First-principles data

With B3LYP-D4/C-PCM with 12 explicit outer waters, we obtain for the [As(H2PO4)(OH)2] species in an aqueous medium (trigonal pyramidal, singlet, ligand bound by 1 phosphoryl O, protonated at phosphoryl O ×2; ligand, in any protonation state: phosphate) a mean bond length from As to the ligand's phosphoryl O of 1.907 Å, a mean bond length from As to hydroxide of 1.792 Å, a number of hydrogen bonds donated to the outer waters of 3 and a number of hydrogen bonds accepted from the outer waters of 5.